Computed values

- pristine (110) surface of rutile TiO₂, ordered monolayer of the carboxylic acid C9H18O2 (R-COOH → RCOO* + H*, R = octyl, H* on a surface anion), packing density 5.23 molecules/nm², 2 per supercell: optB88-vdW on rev-vdW-DF2 geometries (remark: this kind of calculation missed its lab check; sensitive to the slab's thickness; such changes were mostly too negative; not every molecule is bonded to the surface; protons moved, so the layer isn't quite the equation's product) work function shift relative to the uncoated surface, from the vacuum potential step in the absence of band bending -1.99 eV